We ran r²SCAN on an Al₆Ca₃Pt₄Zn(010) slab (Immm, no. 71) (remark: on the Ca3Zn side of (010), with the saddle 0.19 eV below the gas) and found that its E_a(N₂(g) dissociative adsorption, r2SCAN) is 0.00 eV.
We ran r²SCAN on a Ga₃GdGeNi(116) slab (I4/mmm, no. 139) (remark: on (116), next to Ga and Gd) and found that its E_a(N₂(g) dissociative adsorption, r2SCAN) is 1.03 eV and its energy of dissociatively adsorbed N₂ with adjacent fragments, using the r²SCAN functional is -0.67 eV.
We ran r²SCAN on a MoNb₅(010) slab (C2/m, no. 12) (remark: on (010), with the saddle 2.13 eV below the gas) and found that its E_a(N₂(g) dissociative adsorption, r2SCAN) is 0.00 eV.
When the (121) surface of Mn2Ga3 (P4/m) is calculated with r²SCAN (remark: on (121), next to Ga and Mn), the E_a(N₂(g) dissociative adsorption, r2SCAN) is 2.55 eV, the energy of dissociatively adsorbed N₂ with adjacent fragments, using the r²SCAN functional is 0.82 eV and the N₂ dissociation TS energy (r2SCAN) is 2.550 eV.
When an AlCCo₂Gd₂(011) slab (Immm, no. 71) is calculated with r²SCAN (remark: on (011), with the saddle 1.68 eV below the gas), the E_a(N₂(g) dissociative adsorption, r2SCAN) is 0.00 eV.
We ran r²SCAN on an AlDyFe₂(101̄0) slab (P3̄m1, no. 164) (remark: on (10−10), nearest to Fe) and found that its E_a(N₂(g) dissociative adsorption, r2SCAN) is 0.06 eV.
When a CGaNb₂ MAX phase(0001) slab (P6₃/mmc, no. 194) is calculated with r²SCAN (remark: on the Nb side of (0001), with the saddle 1.33 eV below the gas), the E_a(N₂(g) dissociative adsorption, r2SCAN) is 0.00 eV.
We ran r²SCAN on an Al₃Cu₂Sr(101̄0) slab (P6/mmm, no. 191) (remark: on the SrAl side of (10−10), next to Al and Sr) and found that its E_a(N₂(g) dissociative adsorption, r2SCAN) is 0.76 eV.
When the (010) surface of Sc3CO2 (Immm) is calculated with r²SCAN (remark: on (010), next to C and Sc), the E_a(N₂(g) dissociative adsorption, r2SCAN) is 0.85 eV and the energy of dissociatively adsorbed N₂ with adjacent fragments, using the r²SCAN functional is 0.58 eV.
When a Ca₂Ga₃Zn(201̄) slab (Cm, no. 8) is calculated with r²SCAN (remark: on the CaGa side of (20−1), next to Ca and Ga), the E_a(N₂(g) dissociative adsorption, r2SCAN) is 1.44 eV, the energy barrier for N₂ dissociation from the molecularly adsorbed state (r²SCAN) is 1.72 eV, the N₂ dissociation TS energy (r2SCAN) is 1.442 eV and the energy of dissociatively adsorbed N₂ with adjacent fragments, using the r²SCAN functional is 0.16 eV.
When a Ca₅Ir(010) slab (Pnma, no. 62) is calculated with r²SCAN (remark: on (010), with the saddle 1.00 eV below the gas), the E_a(N₂(g) dissociative adsorption, r2SCAN) is 0.00 eV.
We ran r²SCAN on a BeFe₅(131) slab (Cmmm, no. 65) (remark: on (131), next to Fe) and found that its E_a(N₂(g) dissociative adsorption, r2SCAN) is 0.15 eV, its energy barrier for N₂ dissociation from the molecularly adsorbed state (r²SCAN) is 1.17 eV, its N₂ dissociation TS energy (r2SCAN) is 0.148 eV and its energy of dissociatively adsorbed N₂ with adjacent fragments, using the r²SCAN functional is -1.47 eV.
We ran r²SCAN on an Al₁₁Ti₅(114) slab (P4mm, no. 99) (remark: on the second side of (114), with the saddle 1.23 eV below the gas) and found that its E_a(N₂(g) dissociative adsorption, r2SCAN) is 0.00 eV.
When a Co₅GaMn₄(510) slab (C2/m, no. 12) is calculated with r²SCAN (remark: on (510), next to Co and Mn), the E_a(N₂(g) dissociative adsorption, r2SCAN) is 0.05 eV, the energy barrier for N₂ dissociation from the molecularly adsorbed state (r²SCAN) is 1.04 eV, the N₂ dissociation TS energy (r2SCAN) is 0.047 eV and the energy of dissociatively adsorbed N₂ with adjacent fragments, using the r²SCAN functional is -2.20 eV.
When an AlGe₃Ru₄(001) slab (P4/mmm, no. 123) is calculated with r²SCAN (remark: on (001), next to Ge and Ru), the E_a(N₂(g) dissociative adsorption, r2SCAN) is 2.84 eV, the energy of dissociatively adsorbed N₂ with adjacent fragments, using the r²SCAN functional is 2.38 eV and the N₂ dissociation TS energy (r2SCAN) is 2.839 eV.
We ran r²SCAN on the (10-11) surface of rhombohedral Y2Fe17 (R-3m) (remark: on (10−11), with the saddle 0.10 eV below the gas) and found that its E_a(N₂(g) dissociative adsorption, r2SCAN) is 0.00 eV.
We ran r²SCAN on a B19 IrW(001) slab (remark: on (001), next to Ir and W) and found that its E_a(N₂(g) dissociative adsorption, r2SCAN) is 0.78 eV, its energy barrier for N₂ dissociation from the molecularly adsorbed state (r²SCAN) is 1.18 eV, its N₂ dissociation TS energy (r2SCAN) is 0.779 eV and its energy of dissociatively adsorbed N₂ with adjacent fragments, using the r²SCAN functional is 0.10 eV.
We ran r²SCAN on an AlFe₂Sm(001) slab (Pmma, no. 51) (remark: on (001), next to Al and Sm) and found that its E_a(N₂(g) dissociative adsorption, r2SCAN) is 0.26 eV.
When the (001) surface of Cu5Al6 (Immm) is calculated with r²SCAN (remark: on (001), nearest to Al), the E_a(N₂(g) dissociative adsorption, r2SCAN) is 1.84 eV and the energy of dissociatively adsorbed N₂ with adjacent fragments, using the r²SCAN functional is 0.22 eV.
When an AlSe₃Y₄(100) slab (Pm3̄m, no. 221) is calculated with r²SCAN (remark: on the Y2AlSe side of (100), next to Y), the E_a(N₂(g) dissociative adsorption, r2SCAN) is 0.05 eV.
When an IrY₂(001) slab (Pnma, no. 62) is calculated with r²SCAN (remark: on (001), with the saddle 0.43 eV below the gas), the E_a(N₂(g) dissociative adsorption, r2SCAN) is 0.00 eV.
We ran r²SCAN on the (211) surface of Nb4CoSi (P4/mcc) (remark: on (211), with the saddle 2.31 eV below the gas) and found that its E_a(N₂(g) dissociative adsorption, r2SCAN) is 0.00 eV.
When an Os₂Ru₃Si₄Zn(001) slab (P4/mmm, no. 123) is calculated with r²SCAN (remark: on the Os side of (001), with the saddle 0.26 eV below the gas), the E_a(N₂(g) dissociative adsorption, r2SCAN) is 0.00 eV.
When an Al₂Y₂Zn₁₅(0001) slab (R3̄m, no. 166) is calculated with r²SCAN (remark: on the YZn3 side of (0001), next to Y and Zn), the E_a(N₂(g) dissociative adsorption, r2SCAN) is 0.95 eV, the energy barrier for N₂ dissociation from the molecularly adsorbed state (r²SCAN) is 1.41 eV, the N₂ dissociation TS energy (r2SCAN) is 0.949 eV and the energy of dissociatively adsorbed N₂ with adjacent fragments, using the r²SCAN functional is -0.68 eV.